Calculated properties

According to PBEsol, CuSnO$_2$ (space group Imma, #74) (+2% biaxial strain in (100), no Poisson relaxation) has a net magnetic moment μ of 0.09 μB/atom.

At the PBEsol level, BaSrRu$_2$O$_6$ (space group P4/mmm, #123) (-0.5% (100) biaxial strain) (remark: doubtful) shows a net magnetic moment μ of 0.34 μB/atom.

According to PBEsol, nickel(II) niobate (space group P$\bar{1}$, #2) has a net magnetic moment μ of 0.22 μB/atom.

At the PBE level, rutile-type chromium(IV) oxide shows a net magnetic moment μ of 0.67 μB/atom. Experimentally, CrO2 (P42/mnm) has a saturation moment per atom of 0.677 μB.

According to SCAN, Sr$_3$Mn$_2$O$_8$ (space group R$\bar{3}$m, #166) (same cell size and shape as Ba$_3$Mn$_2$O$_8$) has a net magnetic moment μ of 0.31 μB/atom.

According to BLYP, WCoGe (space group P$\bar{6}$2m, #189) (same cell size and shape as WPdGe) has a net magnetic moment μ of 0.39 μB/atom.

According to vdW-DF-cx, Co3O4 (space group Fd-3m) (remark: not the ground state) has a net magnetic moment μ of 0.42 μB/atom.

At the r2SCAN level, R-phase bismuth iron oxide shows a net magnetic moment μ of 0.00 μB/atom. In experiments on BiFeO3 (perovskite), the saturation moment per atom is 0.01 μB (in a saturating field, 5 K, weak ferromagnetism of canted antiferromagnet, epitaxial film, SQUID magnetometry).